DFT results

r2SCAN+rVV10 run on hydroxylated α-cristobalite SiO2(101) (single silanols, 4.9 OH/nm²), band of the antisymmetric Hf-O stretch of O bonded to C and Hf (one mode per cell) at the reacting site after the step O-H* + Hf(OEt)4 → O-Hf(OEt)3* + EtOH, 1.6 nm² cell (remark: not checked against measurements; the product may have lower forms) finished: infrared intensity per cell for polarization perpendicular to the surface = 3.0 km/mol
GGA-PBEsol run on β-Si3N4(0001) with 6.0 NH2 and 6.0 NH per nm², band of the Hf-N stretch of NH2 bonded to Hf (mixed with the rock of CH3 bonded to N; 2 modes per cell) at the reacting site before the step N-Hf(NH2)(NMe2)2* + NH3 → N-Hf(NH2)2(NMe2)* + HNMe2 (earlier: Hf(NMe2)4 binds at N-H and loses NMe2 as HNMe2, then NH3 replaces the grafted group's NMe2 with NH2, releasing HNMe2), 1.5 nm² cell (remark: not checked against measurements; less sure, as it couples to atoms that were held) finished: infrared intensity per cell for polarization perpendicular to the surface = 15 km/mol
GGA-PBEsol run on (2×1) reconstruction of clean Si(001), band of the Ge-B stretch of BH2 bonded to two Ge (the lower in wavenumber of 2 such; one mode per cell) at the reacting site after the step BH3(g) → BH2* + H* (at the two atoms of one dimer (bare Ge and bare Ge)), 2.4 nm² cell (remark: not checked against measurements; the product may have lower forms; rough, from few k-points) finished: sum of the two in-plane components of the infrared intensity per cell = 17 km/mol
rev-vdW-DF2 run on amorphous InGaZnO4 surface with 6.9 OH groups per nm², band of the symmetric Al-C stretch of CH3 bonded to Al (mixed with the rock of CH3 bonded to Al; one mode per cell) at the reacting site after the step O-H* + AlMe3 → O-AlMe2* + CH4, 1.2 nm² cell (remark: not checked against measurements; one small patch, and a learned potential made the glass; the product may have lower forms) finished: infrared intensity per cell for polarization perpendicular to the surface = 1.2 km/mol